Computed values

crystal; symmetry; theory; CBM effective mass [m_0]; experiment
InTe; R3m; r2SCAN+rVV10; 0.27; InTe (tetragonal, I4/mcm): electron mass = 0.09 m_e